First-principles data

crystal, space group, theory, interband ε2 (3 eV), interband ε2 (5 eV)
Sc2TiNiIr2Al3, "Amm2, orthorhombic", DFT-r2SCAN, 15, 10
Nb4AlC3, "P6_3/mmc, hexagonal", DFT-r2SCAN, 21, 11
ordered Hf0.75Zr0.25, "Imm2, orthorhombic", DFT-r2SCAN, 18, 6.6
Zr3Ir2Cu, "Cmmm, orthorhombic", DFT-r2SCAN, 8.7, 14